With r2SCAN on HSE06 geometries, we obtain for C-site B complexed with a C vacancy defect in zinc-blende CSi (3C polytype, charge 0, spin 1/2, about Cs symmetry, nucleus: C with 4 Si at 1.87 to 1.88 Å, 1.87 Å from the atom with the most spin, mean of 2 alike) (remark: in a test radical the isotropic part was over 25% off the all-electron value) an A_iso(¹³C) of 21.9 MHz and a ¹³C anisotropic hyperfine parameter b (A∥ = a + 2b) of 3.51 MHz.